When GaRbS2 (C2/c) is calculated with PBE, the formation energy from the elements is -1.0 eV per atom.

We ran r²SCANh on AlSi4C4N (R3m) and found that its computed energy band gap is 2.1 eV.

When SrIr2GeAs (P4/nmm) is calculated with r2SCAN, the computed energy band gap is 0.0 eV.

When Al5Pt8Pd2Sc5 (I4/m) is calculated with PBE, the mean atomic volume is 16 A^3/atom.

When Cu2Eu3P2N (R-3m) (transition: Curie) is calculated with the spins' linear response (PBE+U, then linear spin waves), the energy width of the spin-wave dispersion from a linear-response (LR) calculation is 18 meV.

We ran HSE06 on NaTbO2 (I41/amd) (remark: 4f moments left out) and found that its magnetic moment per atom is 0.0 μB/atom.

When AuNaS (Fddd) is calculated with r²SCAN+rVV10, the modulus of rigidity is 9 GPa and the elastic modulus (E) is 26 GPa.

When AgNdSe2 (P-42_1m) is calculated with r²SCAN+rVV10, the formation energy from the elements is -1.4 eV per atom.